DFT results

DFT-r2SCAN predicts that rutile-type F2Fe (bands: r2scan) has a frontier d-electron bandwidth W of 3.33 eV, a dominant hopping parameter t for the frontier d bands of 0.198 eV and an energy spread of the frontier d-orbital levels of 2.50 eV. In experiments on MnO4S (orthorhombic, Cmcm), the formation enthalpy is -1065.2 kJ/mol. r2SCAN+U predicts that MnO4S (space group Pnma, No. 62) has an E_f of -1.84 eV/atom. DFT-r2SCAN predicts that NpMnB4 (space group Pbam) has a calculated density of 9.33 g/cm3, an energy above the convex hull of competing phases of -11 meV per atom, a crystal binding energy relative to isolated atoms of 5.97 eV/atom and a density of states at the Fermi energy of 0.35 per eV per atom. r2SCAN+rVV10 gives Al4As5In (space group Cc, No. 9) a calculated density of 4.19 g/cm3, an energy above the convex hull of competing phases of 9 meV per atom and a crystal binding energy relative to isolated atoms of 3.84 eV/atom. DFT-r2SCAN predicts that Nb2ReB2 (space group P4/mbm) has an E_f of -0.73 eV/atom. DFT-r2SCAN predicts that Gd3Hg2Na3O8 (space group C2/m, No. 12) has a calculated E_g^dir of 3.06 eV. DFT-r2SCAN predicts that Na3OsO5 (space group P3121) has a magnetization M of 0.00 Bohr magnetons per atom. DFT-r2SCAN predicts that CoLa9 (space group P-3m1, No. 164) has a calculated density of 5.95 g/cm3, a crystal binding energy relative to isolated atoms of 4.03 eV/atom and a density of states at the Fermi energy of 0.92 per eV per atom. DFT-r2SCAN gives BIn2Pd6 (space group Fm-3m, No. 225) a magnetization M of 0.00 Bohr magnetons per atom. r2SCAN+U gives Cr2MnO6 (space group P21, No. 4) a calculated density of 5.00 g/cm3 and a density of states at the Fermi energy of 0.094 per eV per atom. DFT-r2SCAN predicts that BaInSn (space group Pnma, No. 62) has a magnetization M of 0.00 Bohr magnetons per atom. DFT-r2SCAN gives As2Os3P4 (space group Pnnm, No. 58) a frequency of the most intense infrared-active mode of 281 1/cm, an IR intensity of the strongest mode of 1202 km/mol per formula unit, a summed intensity of all IR-active modes per unit volume of 46.77 km/mol per Å³, a strongest IR peak intensity normalized to the sum of all IR intensities of 18 % and a highest Γ-point phonon frequency without LO–TO splitting of 497 1/cm.